Q: What does DFT (PBEsol) give for Y$_{2}$ZrAs$_{3}$ in I4/mmm?
A: The bulk modulus is 97 GPa.